BO_ads on ruthenium (0001) | RPBE//rev-vdW-DF2 (remark: the same calculation in rev-vdW-DF2 missed its lab check) | formation energy (against BH3(g), H2O(g) and H2(g)) -1.65 eV
substitutional Re on the Mo site in freestanding MoSi2N4 monolayer | dielectric-dependent range-separated hybrid r2SCAN | most stable charge with Fermi level in mid gap 1 e | highest stable charge 1 e | lowest stable charge 0.00 e
cubic gold (space group Fm-3m), suspended (100)-oriented film, 1.86 nm in thickness,, 9 atomic layers | RPBE on rescaled r2SCAN geometries (remark: not checked against measurements) | excess energy over the bulk crystal (0 K) 0.080 eV/atom | excess energy per nominal surface area (0 K) 0.65 J/m²
IrSi (space group Pnma), (201) surface, outer planes as cut: IrSi/Ir/Si/Si at depths of 0.0/0.2/0.6/0.9 Å, axes: 5.6 × 3.3 × 6.3 Å | r2SCAN+rVV10//rev-vdW-DF2 (remark: not checked against measurements) | surface energy 2.9 J/m²
α-cristobalite SiO2(101) with a single-silanol surface concentration of 4.9 × 10¹⁴ cm⁻², reaction O-AlMe2* + NH2 → O-AlMe(CH2)* + NH3 (hydrogen abstraction by a radical; following O-H* + AlMe3 → O-AlMe2* + CH4; the grafted Al is bonded to one O and one OH of the surface), 1.63 nm² cell | r2SCAN+rVV10 | highest occupied level of the slab (after the step, with any gaseous product gone, relative to vacuum) -6.18 eV | lowest unoccupied level of the slab (after the step, with any gaseous product gone, relative to vacuum) -3.18 eV | change in the cell's outward dipole (after the step, with any gaseous product gone, from the surface before the step) 0.03 e Å
bare a-InGaZnO4 surface, surface O atom (bonded to H, Ga and In; donating an H bond to O; 0.3 Å below the adsorbate-free surface's top heavy atom) beside reacted HCl (split into Cl (on Zn) and H (on O)), coverage 0.86 per nm² | r2SCAN+rVV10 (remark: one small patch, and a learned potential made the glass; other products may be lower) | bond length O-H 0.98 Å | bond length O-Ga 1.90 Å | bond length O-In 2.13 Å | hydrogen-bond length from H to its acceptor (donated to O) 2.01 Å
F substituting for O in a TiN(001)/monoclinic HfO2(010)/TiN(001) stack carrying 7.5 extra O atoms per nm², 7.4 Å from the electrode's outer plane at interface 1, in the monoclinic HfO2, at a site bonded to 3 Hf, 9.4×10¹³ per cm² | r²SCAN (remark: one site in one model) | charge state at the electrode's Fermi level 1 e | number of Bader electrons that the electrode gains from the defect 0.35 | Bader charge of the F atom -0.81 e | length of the F atom's shortest bond, to Hf 2.16 Å
P substituting for one Rh atom at a depth of 5.2 Å in Rh(110) | r2SCAN+rVV10 on rescaled rev-vdW-DF2 geometries (remark: the same calculation in rev-vdW-DF2 missed its lab check on pure metals) | substitution energy (P taken from gaseous PH3 minus 3/2 H2, Rh returned to solid Rh) -0.49 eV
β-Ga2O3 (space group C2/m), interstitial O, charge -2, atom: O with 4 Ga at 2.03 to 2.10 Å and 3 O at 2.38 to 2.41 Å, part of the defect | HSE06 ΔSCF on r2SCAN geometries (remark: such values missed their lab check) | core-level O 1s binding-energy shift (relative to the mean over O's sites in the perfect crystal) -2.38 eV
clean copper (111) surface, HfI4 adsorbed on a full inhibitor layer of ethanol (bound by EtOH → C2H5O* + ½ H2; 4.7 per nm²), less one molecule per cell,, 1.48 nm² cell, gas at 10 Pa | transition-state theory on optB88-vdW//r2SCAN+rVV10 (remark: not checked against measurements; the inhibitors move aside, over an unknown barrier; with estimated vibrations) | log10 of the equilibrium fractional coverage by the intact molecule, ignoring reactions (250 °C) 0.0
chlorine-modified amorphous HfO2 (bare starting surface, 2.5 substitutions/nm², each replacing one O with 2 Cl), 1.20 nm² cell | HSE06//r2SCAN+rVV10 (remark: a rebuilt layer, which a real surface needn't reach; one patch of a glass that a learned potential made) | highest occupied level of the slab's upper half (relative to vacuum) -8.36 eV | lowest unoccupied level of the slab's upper half (relative to vacuum) -3.03 eV
gas-phase reaction SiH3(NCO) → SiH3 + NCO | a collision-limit estimate on PBE0-D3(BJ) (remark: not checked against measurements) | log10 of an upper bound on the high-pressure rate constant in s⁻¹ (200 °C) -34.4 | log10 of an upper bound on the high-pressure rate constant in s⁻¹ (300 °C) -25.3 | log10 of an upper bound on the high-pressure rate constant in s⁻¹ (400 °C) -18.8
the aqueous cleavage of the Si-O bond of SiF3-OSi(OH)3 (a cluster model of SiO2) by acid hydrolysis with H3O⁺, 3 further explicit waters, etchant at 1 mol/L, associative path | PBE0-D3(BJ)/SMD//B3LYP-D4 (remark: this method missed its lab check; probably too high, as the hydronium must stay beside the bond) | Gibbs energy barrier at 25 °C (largest rise from the reactants or any minimum reached first) 68.4 kJ/mol | log10 of the Eyring rate per bond in s⁻¹ (25 °C, 1 mol/L of etchant) 0.8
an adlayer of atomic Si on Si-terminated Mo5Si3(110), 1.01 nm² cell | r2SCAN+rVV10//rev-vdW-DF2 (remark: not checked against measurements) | mean formation energy per adsorbate (1.0 per nm², against SiH4(g) and H2(g)) 0.06 eV | mean formation energy per adsorbate (4.0 per nm², against SiH4(g) and H2(g)) -0.28 eV | mean formation energy per adsorbate (6.0 per nm², against SiH4(g) and H2(g)) -0.29 eV | mean formation energy per adsorbate (8.0 per nm², against SiH4(g) and H2(g)) -0.22 eV | mean formation energy per adsorbate (11.9 per nm², against SiH4(g) and H2(g)) -0.17 eV | mean formation energy per adsorbate (13.9 per nm², against SiH4(g) and H2(g)) -0.11 eV
gas-phase dissociative electron attachment e⁻ + ZnEt(NiPr2) → Zn(NiPr2) + C2H5⁻ | PBE0-D3(BJ)//ωB97X-D3(BJ) (remark: not checked against measurements) | thermochemical threshold energy at 0 K 3.29 eV
amorphous HfO2 between Ru(0001) electrodes, O atom (bonded to 3 Hf at 2.02 to 2.15 Å; 1.6 Å from the defect's centre; 3.1 Å into the amorphous HfO2 from the electrode's outer plane) at an O vacancy (2.2 Å into the amorphous HfO2 from the electrode's outer plane) in a stack | LAK ΔSCF on r2SCAN geometries (remark: atoms' shifts narrowly missed their lab check; one small model of the interface; the stack has a lower, rebuilt form; includes a wider rearrangement of the stack; the shift's zero is unsure by a few tenths of an eV) | core-level O 1s binding-energy shift (relative to the mean line 3 to 5.5 Å from the metal in the amorphous HfO2 without the defect) 0.04 eV
the reaction Ti(NH)Cl2* → TiNCl2* + H* on N/Ti-terminated TiN(100) | harmonic transition-state theory on rev-vdW-DF2 (remark: this method missed its lab check on barriers) | log10 of the forward rate constant in s⁻¹ (200 °C) 0.5 | log10 of the forward rate constant in s⁻¹ (300 °C) 2.5 | log10 of the forward rate constant in s⁻¹ (400 °C) 3.9 | log10 of the backward rate constant in s⁻¹ (300 °C, per site at unit coverages) 8.6
hexagonal zinc monoxide (space group P63mc), wurtzite structure, in shear on (11-22) along [11-2-3], other stresses relaxed | RPBE | true shear stress (at 1.4% shear strain) 0.66 GPa | true shear stress (at 3.5% shear strain) 1.63 GPa | true shear stress (at 7% shear strain) 3.19 GPa | true shear stress (at 10.5% shear strain) 4.60 GPa | true shear stress (at 14% shear strain) 5.74 GPa | true shear stress (at 17.5% shear strain) 6.33 GPa
gas-phase reaction [BMe2(NMe2)]2 → 2 BMe2(NMe2) | PBE0-D3(BJ) (remark: not checked against measurements) | dissociation enthalpy at 298 K 42.9 kJ/mol | reaction entropy at 298 K and 1 bar 267 J/(mol K)
PtCl(CO) adsorbed on Si-terminated PtSi(011) (axes b < a < c) | rev-vdW-DF2 | shortest bond from adsorbate Pt to surface Si 2.27 Å | shortest bond from adsorbate Pt to surface Pt 2.85 Å | shortest bond from adsorbate Cl to surface Si 2.19 Å | Pt-C bond length within the adsorbate 1.87 Å | C-O bond length within the adsorbate 1.15 Å | Pt-Cl bond length within the adsorbate 2.59 Å
the reaction CH3CHCH2* → CH3CCH2* + H* on Al-terminated RuAl(100) | optB88-vdW//rev-vdW-DF2 (remark: the same calculation in rev-vdW-DF2 missed its lab check) | activation barrier from the adsorbed reactant 1.11 eV | energy of the transition state relative to the gas-phase reactant 0.16 eV
the aqueous cleavage of the Si-O bond of Si(OH)F2-OSiH3 (a cluster model of SiO2) by HF2⁻, 4 further explicit waters, etchant at 1 mol/L, associative path | LC-ωPBE-D3(BJ)/SMD//B3LYP-D4 (remark: this method missed its lab check) | Gibbs energy of the fourth transition state relative to the separated reactants (Si-O breaks, 25 °C) 14.3 kJ/mol | Gibbs energy of the product complex relative to the separated reactants (25 °C) -9.7 kJ/mol
bare W(110), reaction HfCp2Me2 → Hf(C5H5)2Me* + Me* (HfCp2Me2 = bis(cyclopentadienyl)dimethylhafnium) at a full inhibitor layer of 3-hexyne (bound by hexyne → C6H9* + ½ H2; 3.4 per nm²), 1.48 nm² cell | rev-vdW-DF2//r2SCAN+rVV10 (remark: not checked against measurements; a product has no bond to the surface, and might desorb) | reaction energy (from the separated reactants to the adsorbed products) 1.14 eV
bromine replacing one host atom in the outermost plane of the molybdenum (110) surface, Br relaxes off the site | RPBE on rescaled rev-vdW-DF2 geometries (remark: the same calculation in rev-vdW-DF2 missed its lab check on pure metals) | substitution energy (Br taken from gaseous HBr minus ½ H2, Mo returned to solid Mo) -0.83 eV | segregation energy (from the like site 4.4 Å deep, negative if this site is favored) -4.92 eV